First-principles data

crystal  space group  case  experimental value  theory  remark  result
trigonal HfSn2Te6  P-3m1, trigonal  -  -  r2SCAN+rVV10  -  N(E) within ~0.2 eV of EF 0.259 states/eV per atom
orthorhombic RbPSSe2  Immm, orthorhombic  -  -  PET-OMAD-S (machine-learned potential)  -  lowest optical phonon frequency at Γ (imaginary shown as negative) 28.21 cm^-1
rhombohedral MoSbF6  R-3, rhombohedral  -  -  hybrid DFT (HSE06)  doubtful: it relaxed to a cell whose proportions differ from the given one's by over 8%  magnetic moment 0.38 μB/atom
orthorhombic ordered Nb0.5Ta0.5Mo2  Cmmm, orthorhombic  -  -  PET-OMat-S (machine-learned potential)  without LO-TO splitting  top zone-centre optical mode 258 cm^-1
tetragonal PdPb2  I4/mcm, tetragonal  lattice fixed to that of PdIn2  -  PET-MAD-S 1.6 (machine-learned potential)  without LO-TO splitting  top zone-centre optical mode 194 cm^-1
rhombohedral Bi4S3SeTe2  R3m, rhombohedral  -  -  PET-MAD-S 1.6+D3(BJ) (machine-learned potential)  -  lowest optical phonon frequency at Γ (imaginary shown as negative) 17.14 cm^-1
hexagonal FrLuO2  P63/mmc, hexagonal  -  -  r2SCAN+D3(BJ)  -  electron effective mass m* 0.39 m_0
A15 W  -  +1.5% (001) biaxial strain  unstrained W (β (A15), Pm-3n): density 19 g/cm³  DFT (r2SCAN)  -  crystal density 18.50 g/cm³; avg. NN distance rNN 2.614 Å; shortest W–neighbor distance in the first coordination shell 2.509 Å; longest W bond length in the first coordination shell 3.130 Å; strain component in the direction normal to (001) -0.703 %
cubic VCo3Se4  P-43m, cubic  -  -  DFT-PBEsol  without LO-TO splitting  top zone-centre optical mode 360 cm^-1
cubic TiNi2Si  Fm-3m, cubic  -  -  DFT-PBEsol  without LO-TO splitting  top zone-centre optical mode 306 cm^-1
tetragonal WIr5Al4  P4/mmm, tetragonal  -  -  HSE12+SOC  -  N(E) within ~0.2 eV of EF 0.097 states/eV per atom
orthorhombic CN  Pnnm, orthorhombic  +0.8% (010) biaxial strain  -  DFT (r2SCAN)  -  total energy per atom referenced to zero strain 2.356 meV per atom; half-trace of the in-plane stress tensor (compression negative) 8.057 GPa
tetragonal TiNbVBi  I4/mmm, tetragonal  +1% (100) biaxial strain  -  PET-OMAD-S (machine-learned potential)  -  average volume per atom 18.0 A^3/atom
cubic RuZn6  Fm-3m, cubic  -  -  DFT (r2SCAN)  -  dimensionless electron–phonon coupling λel-ph 0.496; conduction-electron mean free path at 300 K 4.884 nm
tetragonal MgAl2Te4  I-4, tetragonal  -  -  N12  -  elastic stiffness c13 23.58 GPa; elastic stiffness c33 42.25 GPa; elastic stiffness c44 23.39 GPa; ν (Hill average) 0.262; longitudinal sound velocity vl (polycrystalline) 3.341 km/s; polycrystalline transverse sound velocity 1.897 km/s
orthorhombic Cd2Zn3S2Se3  Imm2, orthorhombic  +0.5% (001) biaxial strain  -  DFT (r2SCAN)  without LO-TO splitting  top zone-centre optical mode 298 cm^-1
cubic LiCa4B3N6  Im-3m, cubic  lattice fixed to that of LiSr4B3N6  -  r2SCAN0  -  calculated Eg^dir 4.531 eV
monoclinic Mg2CdTeSe2  P21, monoclinic  -  -  r2SCAN+D3(BJ)-ATM  -  static k value 7.8
orthorhombic W3RhAl4  Cmmm, orthorhombic  -  -  DFT-PBEsol  -  Debye characteristic temperature from elastic data 390.8 K
tetragonal TaNi2Si2  I4/mmm, tetragonal  -  -  WC  -  enthalpy of formation -0.56 eV/atom
tetragonal ordered Mg0.5Hg0.5Te  P-4m2, tetragonal  -0.5% (001) biaxial strain  -  LDA (VWN)  -  calculated band gap Eg 0.44 eV
B2NAs  P-4m2  +1.6% uniaxial strain along [001]  -  DFT (r2SCAN)  -  total energy per atom referenced to zero strain 3.103 meV per atom; uniaxial stress (tension positive) 6.723 GPa
tetragonal CsCa4As3  P4/mmm, tetragonal  -  -  evGW0@r2SCAN  -  calculated Eg^dir 1.804 eV
Lu2PbI2  R-3m  -2.25% biaxial strain in the (0001) plane  -  r2SCAN+D3(BJ)  -  total energy per atom referenced to zero strain 8.880 meV per atom; half-trace of the in-plane stress tensor (compression negative) -1.819 GPa